First-principles data

Calculations on Gd3Si5 on Si(111), with segregated Sc with r2SCAN with HSE06 band edges (remark: this method failed its lab check; 4f levels left out) yield an electron barrier height of 0.23 eV and a hole barrier height of 0.89 eV.
With DFT (r2SCAN), we obtain for Pt_W at the WSi2(110)/Si(001) interface (at a coverage of 1.12 × 10¹⁴ atoms cm⁻²) (remark: another sort of site lies lower; an idealized interface; this method failed its lab check) a Schottky barrier height for electrons of 0.62 eV and a Φ_Bp of 0.16 eV.
With r2SCAN with HSE06 band edges, we obtain for a Mo2N contact to diamond(110) (remark: this method failed its lab check) an electron barrier height of 4.24 eV and a hole barrier height of 1.06 eV.
Calculations on a Zr3Ga2 contact to Cd2SeTe(001) with r2SCAN with HSE06 band edges (remark: this method failed its lab check) yield an electron barrier height of -0.12 eV and a hole barrier height of 1.22 eV.
Calculations on Rh2Si on Si(110), with segregated Y with r2SCAN with HSE06 band edges (remark: this method failed its lab check) yield an electron barrier height of 0.55 eV and a hole barrier height of 0.57 eV.
With DFT (r2SCAN), we obtain for Si(111)/MoSi2(110) heterointerface with N atoms occupying Si sites (at a coverage of 1.95 × 10¹⁴ atoms cm⁻²) (remark: another sort of site lies lower; an idealized interface; this method failed its lab check) a Schottky barrier height for electrons of 0.37 eV and a Φ_Bp of 0.41 eV.
With r2SCAN with HSE06 band edges, we obtain for Ga on GaSb(001) (remark: this method failed a lab check: a barrier's change between two contacts on one III–V crystal; this method failed a lab check: a barrier's change between two nitrides or other such compounds on Si or Ge) an electron barrier height of 0.50 eV and a hole barrier height of 0.03 eV. Experiment gives Ga on GaSb a Schottky barrier for electrons of 0.47 eV (single crystal, (110) face, in situ cleaved, n-type, UPS).
Calculations on a CoGa(110) contact to MgF2(110) with r2SCAN+rVV10 with HSE06 band edges (remark: this method failed a lab check: a barrier's change between two metals on one substrate) yield an electron barrier height of 3.01 eV and a hole barrier height of 6.62 eV.